Computed values

The (100) surface of KLiZnTe2 (space group I-4m2, No. 119) (t_film = 8.7 Å) was studied in r2SCAN, where its ionisation energy equals 4.7 eV.
The (010) surface of beta-sodium gallate (t_film = 10.8 Å) was studied in r2SCAN, where its ionisation energy equals 6.0 eV.
Within r2SCAN, the (110) surface of Cs3BP2 (space group C2/c, No. 15) (t_film = 19.8 Å) is found to have an ionisation energy of 2.5 eV.
Within r2SCAN, a (001) film of Pb2O3 (about 9 Å thick) is found to have an ionisation energy of 5.3 eV.